{"formula": "Ni3Cu2Co2", "sg": "C2/m", "xc": "PBEsol+SOC", "net magnetic moment μ [μ_B/atom]": 0.67}
{"formula": "Pt7Co", "sg": "Fm-3m", "xc": "GGA-PBEsol", "remark": "doubtful", "net magnetic moment μ [μ_B/atom]": 0.47}
{"formula": "V2FeCo3", "sg": "C2", "case": "+4.5% biaxial strain in the (001) plane", "xc": "MS-B86bl", "remark": "doubtful", "net magnetic moment μ [μ_B/atom]": 0.84}
{"formula": "La2CoCrO6", "sg": "R-3", "xc": "HSE", "net magnetic moment μ [μ_B/atom]": 0.30}
{"formula": "BeMnS2", "sg": "I-42d", "xc": "LDA", "net magnetic moment μ [μ_B/atom]": 0.00}
{"formula": "Mg2GdAu", "sg": "I4/mmm", "xc": "r²SCAN", "net magnetic moment μ [μ_B/atom]": 0.00}
{"formula": "Y2V2O7", "sg": "Fd-3m", "case": "at 6 GPa", "xc": "optPBE-vdW", "net magnetic moment μ [μ_B/atom]": 0.18}
{"formula": "NdCu2GeP", "sg": "I4mm", "xc": "MS-B86bl", "net magnetic moment μ [μ_B/atom]": 0.66}
{"formula": "MnNi5", "sg": "P-62m", "case": "-2.25% biaxial strain in the (0001) plane, other dimensions held", "xc": "GGA-PBEsol", "net magnetic moment μ [μ_B/atom]": 0.88}
{"formula": "FeCo5Al4", "sg": "P4/mmm", "xc": "LDA", "net magnetic moment μ [μ_B/atom]": 0.49}
{"formula": "RhCo6Pd", "sg": "P-6m2", "xc": "AM05", "net magnetic moment μ [μ_B/atom]": 1.40}
{"formula": "Ni9PdSn2", "sg": "P4/mmm", "xc": "GGA-PBEsol", "net magnetic moment μ [μ_B/atom]": 0.16}
{"formula": "ZrCrSb", "sg": "Pnma", "case": "+0.8% uniaxial strain along [010]", "xc": "TM", "net magnetic moment μ [μ_B/atom]": 0.00}
{"formula": "KMn3O6", "sg": "C2/m", "xc": "LDA+U", "net magnetic moment μ [μ_B/atom]": 1.00}
{"formula": "Hf3MnPd12", "sg": "P4/mmm", "xc": "rMS-RPBEl", "net magnetic moment μ [μ_B/atom]": 0.28}
{"formula": "Li5CoSeO2", "sg": "P4/mmm", "xc": "r²SCAN", "net magnetic moment μ [μ_B/atom]": 0.22}
{"formula": "TiFeO3", "sg": "R-3m", "case": "on the lattice of TiRuO3", "xc": "r²SCAN", "net magnetic moment μ [μ_B/atom]": 1.01}
{"formula": "FeZn6Ga6", "sg": "C2/m", "xc": "r²SCAN", "net magnetic moment μ [μ_B/atom]": 0.12}
{"formula": "Fe3CoNi8", "sg": "Cmmm", "case": "+0.5% biaxial strain in the (001) plane", "xc": "mBEEF", "net magnetic moment μ [μ_B/atom]": 1.39}
{"formula": "TiNbMn4", "sg": "F-43m", "xc": "GGA-PBEsol", "net magnetic moment μ [μ_B/atom]": 0.35}
{"formula": "BaFeSeO6", "sg": "P312", "case": "on the lattice of BaFeTeO6", "xc": "rSCAN", "net magnetic moment μ [μ_B/atom]": 0.22}
{"formula": "NiCoAl2", "sg": "P4/mmm", "xc": "LDA+SOC", "net magnetic moment μ [μ_B/atom]": 0.04}
{"formula": "BaCaRuAlO6", "sg": "F-43m", "xc": "GGA-PBEsol", "remark": "not the ground state", "net magnetic moment μ [μ_B/atom]": 0.26}
{"formula": "NbFe2Ni8", "sg": "C2/m", "xc": "HSE", "net magnetic moment μ [μ_B/atom]": 1.02}